Simulation summary

With r²SCAN+rVV10//rev-vdW-DF2, we obtain for SiBrN(CH3)2 adsorbed on Si-terminated TaSi2(10-12) (remark: the same calculation in rev-vdW-DF2 missed its lab check) a formation energy, gas references CH₄, NH₃, SiH₄, HBr and H₂ of -0.67 eV.